Computed values

compound; case; theory; remark; isotropic hyperfine coupling constant of ¹⁷⁷Hf [MHz]; ¹⁷⁷Hf anisotropic hyperfine parameter b (A∥ = a + 2b) [MHz]
monoclinic hafnium oxide; Ti-F pair (Ti_Hf–F_i), charge -2, spin 1/2, about C1 symmetry, nucleus: Hf with 7 O at 2.02 to 2.27 Å, 3.34 Å from the atom with the most spin; HSE06; "hardly checked against measurements for such a metal; the isotropic part lacks core polarization"; 4.23; -0.14